Calculated properties

crystal	space group	method	ΔHf [eV atom⁻¹]
Rb2InBr5	No. 123	DFT (r2SCAN)	-1.63
ordered Mg0.5Cd0.5Cu	No. 225	mBEEF	-0.09